Relaxed structures from a DFT study of Ti on In's site at the In core of the 30° Shockley partial in InP (F-43m)

They can include metastable forms and reference structures, such as a clean host or a free molecule. Learned potentials proposed many of the starting structures, and made any amorphous part.

The defect in the dipole's cell (In287P288Ti, charge +3), relaxed in r2SCAN:
576
Lattice="22.3452 -20.4671 0.9988 21.172 20.4671 -0.9253 0 0 16.707" pbc="T T T"
P 13.006 9.786 -0.402
P 27.513 9.785 -0.252
In 15.433 10.624 -0.277
In 29.909 10.646 -0.336
P 15.462 13.196 -0.261
P 17.894 6.392 -0.223
P 25.143 6.379 -0.184
In 20.31 7.232 -0.186
In 27.54 7.236 -0.246
P 20.283 9.788 -0.209
In 22.696 10.632 -0.202
P 22.698 13.189 -0.169
In 25.105 14.038 -0.201
In 17.884 14.053 -0.191
P 22.812 2.971 -0.095
In 17.967 3.839 -0.148
In 25.208 3.828 -0.119
P 17.945 16.629 -0.109
P 25.128 16.593 -0.122
In 20.383 17.475 -0.075
In 15.86 0.444 0.04
In 22.952 0.42 0.047
P 13.522 -0.478 0.142
In 20.707 -2.978 0.178
In 13.55 -3.032 0.293
In 28.003 -2.995 0.253
P 30.527 -7.234 0.4
P 32.968 -3.752 0.381
In 11.178 -6.563 0.481
In 32.945 -6.355 0.493
P 11.228 -4.049 0.493
P 8.74 -7.283 0.621
In 6.347 -3.006 0.735
In 35.418 -3.026 0.785
P 6.386 -0.444 0.869
In 4.054 0.47 0.986
P 35.77 -0.416 1.095
P 42.889 -0.426 1.074
In 40.501 0.457 1.154
P 4.405 3.003 1.239
In 6.861 3.83 1.303
P 6.92 6.387 1.421
In 36 3.926 1.461
P 35.99 6.454 1.525
P 9.972 -0.637 1.63
In 33.567 0.684 1.57
In 9.36 7.196 1.621
P 11.892 2.921 1.72
P 33.579 3.159 1.699
In 31.145 7.294 1.718
P 31.137 9.832 1.738
In 11.793 10.652 1.669
In 14.303 3.824 1.849
P 14.245 6.383 1.768
P 28.761 6.405 1.842
P 16.652 9.791 1.822
In 26.308 10.634 1.843
In 28.793 3.86 1.89
P 21.523 6.382 1.91
In 16.668 7.229 1.855
In 23.93 7.231 1.902
P 23.903 9.785 1.885
In 19.071 10.639 1.874
P 19.086 13.204 1.9
P 26.305 13.187 1.873
In 21.506 14.048 1.925
P 19.184 2.979 1.962
P 26.422 2.971 1.977
In 21.593 3.828 1.981
P 21.558 16.609 2.008
In 23.975 17.471 1.989
P 24.198 -0.438 2.135
P 31.419 -0.437 2.117
In 12.243 0.41 2.144
In 19.351 0.431 2.144
In 26.591 0.423 2.115
In 21.947 -16.605 2.235
P 16.952 -0.423 2.19
P 19.52 -17.465 2.28
P 22.006 -14.052 2.328
In 24.428 -13.203 2.337
In 22.001 -6.385 2.343
P 21.937 -3.83 2.27
In 17.105 -2.975 2.302
In 24.348 -2.99 2.284
In 17.226 -13.166 2.383
P 17.208 -10.623 2.418
P 24.448 -10.645 2.372
In 19.621 -9.779 2.371
In 26.87 -9.806 2.421
P 19.589 -7.228 2.357
P 26.864 -7.241 2.393
In 14.755 -6.396 2.445
P 14.711 -3.843 2.408
P 29.254 -3.83 2.376
In 31.682 -3.004 2.437
In 29.285 -6.403 2.471
In 9.963 -3.101 2.475
P 31.725 -10.692 2.567
In 12.378 -9.81 2.56
P 12.36 -7.266 2.606
P 34.158 -7.229 2.608
In 7.534 -6.433 2.716
In 36.589 -6.413 2.814
P 7.559 -3.884 2.773
In 7.82 0.429 2.799
P 36.641 -3.827 2.892
In 39.094 -3.012 2.996
P 2.945 -0.434 3.085
In 0.557 0.442 3.135
P 39.298 -0.449 3.224
In 36.964 0.5 3.298
P 8.134 2.927 3.376
P 37.112 3.033 3.551
In 34.787 7.271 3.647
In 10.594 3.72 3.748
P 10.584 6.306 3.731
In 32.324 3.953 3.815
P 32.368 6.475 3.795
In 13.001 7.205 3.839
P 13.005 9.783 3.777
In 29.924 10.664 3.834
In 27.544 7.251 3.932
P 27.524 9.801 3.923
In 15.427 10.634 3.898
P 15.451 13.208 3.914
P 15.528 2.972 3.975
P 29.995 3.004 3.992
In 17.953 3.82 4.035
P 17.887 6.379 3.955
P 25.149 6.386 3.99
In 20.304 7.228 3.991
P 20.283 9.789 3.964
In 22.697 10.638 3.974
P 22.712 13.198 4.003
In 17.881 14.038 3.994
In 25.123 14.055 3.974
P 25.185 16.617 4.05
P 22.815 2.974 4.077
In 25.207 3.834 4.056
P 17.939 16.603 4.082
In 20.366 17.464 4.107
P 27.796 -0.451 4.229
P 20.591 -0.433 4.218
In 15.664 0.427 4.241
In 22.981 0.424 4.209
In 30.149 0.472 4.18
P 23.122 -17.472 4.321
In 25.551 -16.611 4.332
In 18.359 -16.582 4.387
P 25.625 -14.056 4.43
In 20.814 -13.186 4.424
P 23.214 -7.233 4.439
In 18.381 -6.387 4.449
P 18.322 -3.835 4.382
P 25.577 -3.839 4.391
In 20.723 -2.985 4.353
In 27.994 -3.006 4.441
P 13.223 -0.433 4.369
P 18.397 -14.035 4.465
In 28.053 -13.216 4.501
P 28.086 -10.653 4.521
P 20.819 -10.633 4.459
In 16.006 -9.789 4.519
In 23.236 -9.79 4.457
P 15.978 -7.243 4.515
In 25.633 -6.4 4.47
In 13.477 -2.983 4.474
P 13.607 -10.661 4.61
In 30.514 -9.817 4.636
P 30.523 -7.238 4.581
P 32.969 -3.773 4.583
In 11.116 -6.355 4.668
In 32.943 -6.371 4.678
P 11.059 -3.766 4.686
P 8.735 -7.255 4.795
In 6.432 -2.998 4.902
In 35.413 -3.011 4.99
P 6.722 -0.438 4.991
In 4.277 0.429 5.123
P 35.689 -0.437 5.342
P 42.858 -0.441 5.269
In 40.484 0.448 5.341
P 4.439 2.981 5.403
In 6.883 3.812 5.46
P 6.931 6.375 5.584
In 35.981 3.944 5.677
P 35.98 6.471 5.736
In 9.364 7.195 5.789
In 11.793 10.653 5.848
In 33.531 0.684 5.876
P 11.842 2.886 5.927
P 33.561 3.165 5.901
P 14.23 6.359 5.95
In 31.142 7.293 5.901
P 31.136 9.831 5.907
In 14.274 3.793 6.038
P 28.757 6.407 6.016
In 16.655 7.217 6.029
P 16.646 9.783 5.992
In 26.306 10.629 6.02
P 19.193 2.978 6.135
In 28.78 3.863 6.085
P 21.526 6.382 6.085
In 23.933 7.228 6.079
P 23.901 9.782 6.06
In 19.069 10.626 6.051
P 19.092 13.189 6.076
P 26.297 13.18 6.055
In 21.509 14.043 6.097
In 23.983 17.478 6.147
P 26.41 2.97 6.152
In 21.6 3.827 6.157
P 21.569 16.604 6.175
P 16.974 -0.433 6.287
P 24.172 -0.442 6.317
P 31.37 -0.445 6.303
In 19.368 0.429 6.28
In 26.557 0.42 6.299
In 21.935 -16.603 6.418
P 19.515 -17.47 6.461
P 22.002 -14.05 6.506
In 24.421 -13.196 6.516
P 24.445 -10.64 6.549
P 19.585 -7.227 6.543
In 21.998 -6.388 6.525
P 14.712 -3.853 6.533
P 21.931 -3.833 6.456
In 17.104 -2.984 6.457
In 24.341 -2.994 6.465
In 17.221 -13.163 6.571
P 17.206 -10.619 6.607
In 19.619 -9.778 6.554
In 26.868 -9.805 6.602
P 26.86 -7.243 6.571
In 14.761 -6.405 6.602
P 29.246 -3.835 6.56
In 31.671 -3.007 6.631
In 12.104 0.402 6.564
P 31.726 -10.694 6.742
In 12.379 -9.82 6.694
P 12.363 -7.276 6.692
In 29.281 -6.407 6.653
P 34.16 -7.232 6.792
In 7.527 -6.448 6.904
In 9.927 -3.101 6.915
In 36.588 -6.406 7
P 7.526 -3.903 6.993
P 36.636 -3.828 7.09
In 39.086 -3.006 7.175
P 2.991 -0.427 7.179
In 7.674 0.444 7.226
In 0.601 0.442 7.256
P 39.268 -0.443 7.408
In 36.904 0.473 7.529
P 8.087 2.962 7.577
P 9.928 -0.628 7.739
P 37.099 3.015 7.743
In 34.766 7.31 7.844
In 10.56 3.739 7.943
P 10.574 6.319 7.91
In 32.322 3.951 8.029
P 32.357 6.481 7.977
In 12.996 7.208 8.016
P 13.005 9.784 7.955
In 29.912 10.642 8.01
P 15.557 2.976 8.148
P 17.895 6.39 8.128
In 27.543 7.234 8.118
P 20.282 9.788 8.145
P 27.515 9.783 8.101
In 15.43 10.629 8.072
P 15.462 13.201 8.087
P 29.984 3.006 8.168
In 17.969 3.838 8.205
In 25.21 3.824 8.244
P 25.145 6.376 8.169
In 20.312 7.231 8.168
In 22.696 10.631 8.152
P 22.697 13.188 8.184
In 17.89 14.036 8.166
In 25.104 14.038 8.152
P 17.962 16.6 8.245
P 25.126 16.593 8.231
P 22.813 2.97 8.259
In 20.39 17.469 8.277
P 27.763 -0.45 8.396
P 20.55 -0.427 8.403
In 15.862 0.443 8.394
In 22.954 0.418 8.396
In 30.117 0.47 8.36
P 23.137 -17.473 8.488
In 25.565 -16.613 8.492
In 20.706 -2.979 8.531
P 13.523 -0.479 8.495
In 18.341 -16.597 8.565
P 25.632 -14.058 8.596
P 18.396 -14.047 8.644
In 20.81 -13.193 8.603
P 20.82 -10.64 8.637
In 23.235 -9.795 8.637
P 23.214 -7.239 8.617
In 18.368 -6.379 8.628
In 25.63 -6.402 8.648
P 18.3 -3.825 8.562
P 25.571 -3.844 8.568
In 13.55 -3.033 8.646
In 27.983 -2.999 8.621
In 28.062 -13.228 8.668
P 28.089 -10.661 8.695
In 15.991 -9.777 8.701
P 15.959 -7.227 8.698
P 13.579 -10.613 8.796
In 30.515 -9.82 8.812
P 30.524 -7.241 8.759
In 11.18 -6.567 8.834
P 11.228 -4.052 8.845
P 32.975 -3.765 8.764
In 32.942 -6.357 8.855
P 8.741 -7.286 8.969
In 6.345 -3.007 9.088
In 35.417 -2.95 9.18
P 6.384 -0.444 9.223
In 4.051 0.469 9.34
P 42.936 -0.436 9.426
In 40.551 0.437 9.475
P 35.613 -0.399 9.58
P 4.404 3.002 9.593
In 6.86 3.829 9.657
P 6.92 6.386 9.775
In 35.926 3.915 9.854
P 35.978 6.452 9.905
P 9.971 -0.638 9.983
In 9.36 7.195 9.975
In 11.793 10.654 10.026
P 11.892 2.92 10.073
P 33.532 3.122 10.074
P 14.245 6.381 10.121
In 31.14 7.306 10.078
P 31.134 9.842 10.089
In 14.303 3.822 10.202
P 28.764 6.396 10.199
In 16.668 7.226 10.205
P 16.653 9.788 10.169
P 23.904 9.783 10.238
In 19.072 10.635 10.232
In 26.31 10.633 10.197
P 26.305 13.186 10.226
P 19.187 2.979 10.316
P 26.427 2.97 10.338
In 21.597 3.826 10.338
In 28.81 3.844 10.288
P 21.526 6.381 10.264
In 23.934 7.228 10.258
P 19.088 13.199 10.263
In 21.506 14.045 10.28
In 23.976 17.47 10.345
P 31.294 -0.446 10.43
P 21.56 16.606 10.366
P 16.956 -0.422 10.544
P 24.18 -0.441 10.493
In 12.242 0.408 10.497
In 19.357 0.43 10.499
In 26.57 0.42 10.483
P 19.527 -17.478 10.628
In 21.943 -16.611 10.587
P 21.93 -3.834 10.625
In 24.339 -2.993 10.64
P 22.008 -14.057 10.679
In 17.212 -13.173 10.741
In 24.428 -13.208 10.69
P 24.445 -10.65 10.725
In 19.617 -9.782 10.726
P 26.855 -7.25 10.747
P 19.586 -7.23 10.712
In 21.997 -6.388 10.698
P 29.232 -3.846 10.734
In 17.106 -2.974 10.655
In 33.544 0.657 10.699
P 17.206 -10.627 10.775
In 26.867 -9.812 10.775
In 14.755 -6.394 10.799
In 29.274 -6.41 10.826
P 14.712 -3.841 10.761
In 9.962 -3.102 10.827
In 31.641 -2.966 10.778
P 31.726 -10.693 10.922
In 12.379 -9.809 10.922
P 12.361 -7.264 10.961
P 34.162 -7.229 10.966
In 7.534 -6.436 11.066
P 7.558 -3.886 11.125
In 36.595 -6.417 11.168
P 36.664 -3.842 11.242
In 7.818 0.428 11.154
In 39.114 -3.022 11.338
P 2.952 -0.437 11.446
In 0.566 0.44 11.494
P 39.375 -0.469 11.554
In 37.018 0.41 11.624
P 8.133 2.926 11.73
P 37.108 2.972 11.892
In 34.783 7.276 12.015
In 10.593 3.719 12.101
P 10.583 6.304 12.085
P 13.006 9.78 12.131
In 32.376 4 12.185
P 32.355 6.519 12.161
In 13 7.202 12.192
In 15.432 10.621 12.249
In 29.923 10.667 12.189
P 15.528 2.972 12.328
P 17.888 6.379 12.308
P 25.153 6.383 12.346
In 20.305 7.227 12.345
In 27.55 7.247 12.288
P 20.284 9.787 12.322
P 27.525 9.798 12.278
In 22.699 10.636 12.328
P 15.459 13.19 12.261
In 25.124 14.055 12.328
P 22.82 2.973 12.436
P 30.045 2.976 12.354
In 17.953 3.82 12.387
In 25.215 3.829 12.418
P 22.713 13.197 12.359
In 17.88 14.04 12.355
P 17.939 16.611 12.445
P 25.186 16.616 12.406
In 20.37 17.461 12.465
P 20.593 -0.432 12.578
P 27.766 -0.449 12.6
In 15.665 0.427 12.594
In 22.985 0.424 12.575
In 30.145 0.408 12.557
P 23.125 -17.474 12.674
In 18.334 -16.606 12.723
In 25.554 -16.611 12.687
P 18.322 -3.834 12.737
P 25.567 -3.845 12.746
In 20.723 -2.984 12.709
P 13.224 -0.432 12.722
P 18.398 -14.053 12.813
P 25.628 -14.055 12.784
In 20.811 -13.195 12.772
P 20.817 -10.64 12.811
In 23.233 -9.795 12.81
P 23.21 -7.238 12.793
In 18.382 -6.386 12.803
In 25.628 -6.403 12.824
In 13.478 -2.982 12.828
In 27.979 -2.998 12.794
In 28.055 -13.213 12.855
P 28.09 -10.649 12.874
In 16.007 -9.785 12.874
P 15.979 -7.239 12.87
P 30.534 -7.227 12.93
P 32.987 -3.728 12.916
P 13.61 -10.654 12.975
In 30.518 -9.808 12.989
In 11.115 -6.351 13.021
In 32.95 -6.332 13.023
P 11.059 -3.763 13.039
P 8.734 -7.252 13.149
In 6.433 -3 13.256
In 35.452 -3 13.33
P 6.722 -0.439 13.347
In 4.278 0.428 13.483
In 33.66 0.657 13.544
P 42.865 -0.444 13.638
In 40.494 0.445 13.676
P 4.44 2.981 13.759
In 6.884 3.812 13.814
P 35.975 -0.469 13.856
P 6.93 6.375 13.938
In 35.972 3.897 14.001
P 36.001 6.437 14.088
In 9.363 7.195 14.143
P 33.588 3.109 14.238
In 11.79 10.653 14.197
P 11.841 2.886 14.28
P 14.231 6.359 14.303
In 31.135 7.312 14.259
P 16.648 9.78 14.349
P 31.133 9.847 14.269
In 14.274 3.793 14.391
In 28.812 3.846 14.413
P 21.526 6.382 14.439
P 28.761 6.398 14.372
In 16.656 7.215 14.383
In 23.933 7.228 14.43
P 23.902 9.782 14.414
In 19.069 10.628 14.407
In 26.307 10.629 14.372
P 19.092 13.193 14.435
P 26.298 13.18 14.409
P 19.191 2.979 14.489
P 26.429 2.972 14.513
In 21.598 3.827 14.51
In 21.511 14.044 14.453
P 21.569 16.606 14.535
In 23.984 17.478 14.504
P 16.974 -0.432 14.642
P 31.538 -0.369 14.632
In 19.367 0.43 14.636
P 24.18 -0.439 14.687
In 26.569 0.423 14.672
P 19.515 -17.475 14.805
In 21.938 -16.605 14.769
P 21.933 -3.832 14.812
In 17.105 -2.982 14.812
In 24.343 -2.992 14.82
P 22.003 -14.052 14.856
In 17.224 -13.167 14.909
In 24.422 -13.195 14.869
P 24.447 -10.639 14.901
In 19.621 -9.78 14.905
P 19.587 -7.228 14.896
P 26.868 -7.236 14.922
In 21.999 -6.387 14.878
P 14.713 -3.85 14.887
P 29.264 -3.82 14.899
In 31.673 -2.916 14.94
In 12.105 0.402 14.918
P 17.21 -10.623 14.958
In 12.377 -9.811 15.048
In 26.871 -9.8 14.953
P 12.363 -7.268 15.048
In 14.761 -6.402 14.955
In 29.29 -6.39 14.997
P 31.725 -10.694 15.094
P 34.155 -7.232 15.136
In 7.528 -6.449 15.259
In 36.592 -6.448 15.346
P 7.527 -3.903 15.348
In 9.927 -3.1 15.268
P 36.645 -3.879 15.423
In 39.064 -2.995 15.523
P 2.983 -0.425 15.54
In 0.594 0.445 15.624
In 7.676 0.445 15.58
P 39.166 -0.381 15.764
Ti 36.924 0.455 15.838
P 8.089 2.963 15.931
P 9.929 -0.628 16.093
P 37.121 2.864 16.07
In 34.774 7.309 16.168
In 10.561 3.74 16.297
In 32.355 3.951 16.297
P 10.575 6.32 16.263
P 32.367 6.481 16.326
In 12.996 7.208 16.368
P 15.556 2.977 16.501
P 30.018 3.008 16.521
In 30.203 0.467 16.65
P 23.136 -17.47 16.844
In 25.567 -16.611 16.847
P 20.549 -0.426 16.76
P 27.833 -0.44 16.758
In 18.352 -16.604 16.906
P 25.631 -14.055 16.95
P 18.301 -3.825 16.916
P 25.587 -3.836 16.921
P 18.392 -14.055 16.99
In 20.812 -13.199 16.953
In 28.063 -13.225 17.022
P 28.09 -10.657 17.048
P 20.82 -10.643 16.989
In 15.994 -9.776 17.049
In 23.237 -9.794 16.989
P 15.96 -7.227 17.05
P 23.22 -7.236 16.969
In 18.369 -6.379 16.981
In 25.637 -6.396 16.999
P 13.582 -10.615 17.144
In 30.516 -9.815 17.165
